a polar o-phase (Pca21) Hf0.5Zr0.5O2 (101) film with 8 layers of metal ions and vacuum on both sides (polar axis c, Hf and Zr in alternate planes, with 1 × (O added as a peroxide) on each face per 37 Å² cell) was studied in HSE06 on r²SCAN+rVV10 geometries (remark: not checked against measurements; the bare film is only metastable; it may have no barrier to the lower form; only metastable), where its change in ionization potential relative to the bare film (from the bulk VBM, averaged over both surfaces) equals 0.79 eV.

a substrate-free ZrO2 film 6 cation layers thick, cut parallel to the (101) plane of the tetragonal P42/nmc crystal (indexed on a 3.6 × 3.6 × 5.2 Å cell, with 2 H2O taken up on each face per 45 Å² cell) was studied in one-shot HSE06 on r²SCAN+rVV10 orbitals and geometries (remark: not checked against measurements; sensitive to the arrangement of H), where its change in ionization potential relative to the bare film (from the bulk VBM, averaged over both surfaces) equals -0.60 eV.